* ZrPtSSe3, two-dimensional crystal: HSE06 (remark: doubtful) EA 4.56 eV